Calculated properties

tetragonal Nb2FeIr (P4/mmm, tetragonal)
functional: MACE-MPA-0 (machine-learned potential)
lowest zone-center optical phonon frequency (negative if imaginary): 15.17 cm⁻¹

orthorhombic Mo3Ir4Co (Cmm2, orthorhombic)
functional: MACE-MPA-0 (machine-learned potential)
lowest zone-center optical phonon frequency (negative if imaginary): 57.08 cm⁻¹

Cd2Hg2ZnSe5 (I-4m2)
functional: PET-OMAD-S (machine-learned potential)
lowest zone-center optical phonon frequency (negative if imaginary): 16.38 cm⁻¹

orthorhombic Ba3CdO4 (Amm2, orthorhombic)
functional: SevenNet-0 (machine-learned potential)
lowest zone-center optical phonon frequency (negative if imaginary): -182.7 cm⁻¹

BeZnSeTe (Pmm2), -3% biaxial strain in the (010) plane
functional: DFT-r2SCAN
lowest zone-center optical phonon frequency (negative if imaginary): 84.40 cm⁻¹
average high-frequency dielectric constant: 6.824
static refractive index n(0) averaged over directions: 2.612

rhombohedral Rh2Pt3 (R-3m, rhombohedral)
functional: PET-OMat-S (machine-learned potential)
lowest zone-center optical phonon frequency (negative if imaginary): 45.15 cm⁻¹

TiAuNiGa (F-43m)
functional: DFT-PBEsol
lowest zone-center optical phonon frequency (negative if imaginary): 68.06 cm⁻¹

hexagonal K2AgAuTe2 (P-6m2, hexagonal)
functional: DFT-HSE06
lowest zone-center optical phonon frequency (negative if imaginary): 30.56 cm⁻¹

Ge3Si (P21/m), +2% biaxial strain in the (001) plane
functional: DFT (LDA)
lowest zone-center optical phonon frequency (negative if imaginary): 60.96 cm⁻¹

rhombohedral CsRb2Au3Sb2 (R-3m, rhombohedral)
functional: DFT-PBEsol
lowest zone-center optical phonon frequency (negative if imaginary): 23.04 cm⁻¹
optical absorption threshold at 10 per micron: 1.624 eV
reflectance (589 nm): 43.67 %
refractive index at a wavelength of 589 nm: 3.906
k at 589 nm: 1.915
refractive index at a wavelength of 193 nm: 1.236

tetragonal La2Cr2CSi2 (I4/mmm, tetragonal)
functional: DFT-HSE06
lowest zone-center optical phonon frequency (negative if imaginary): 101.8 cm⁻¹

monoclinic C7H3F2N (P2_1/m, monoclinic), at 4 GPa
functional: r2SCAN+D3(BJ)
lowest zone-center optical phonon frequency (negative if imaginary): 52.28 cm⁻¹

monoclinic C5H12N2S (P2_1/c, monoclinic), at 0.5 GPa
functional: r2SCAN+D3(BJ)
lowest zone-center optical phonon frequency (negative if imaginary): 40.97 cm⁻¹

rhombohedral LaB2C (R-3m, rhombohedral)
functional: MACE-MPA-0 (machine-learned potential)
lowest zone-center optical phonon frequency (negative if imaginary): 117.7 cm⁻¹

orthorhombic plutonium (Pu) (Fddd, orthorhombic), +3.6% biaxial strain in the (010) plane
functional: MACE-MPA-0 (machine-learned potential)
lowest zone-center optical phonon frequency (negative if imaginary): 127.0 cm⁻¹

monoclinic Ta5Au (C2/m, monoclinic)
functional: DFT-PBEsol
lowest zone-center optical phonon frequency (negative if imaginary): 94.42 cm⁻¹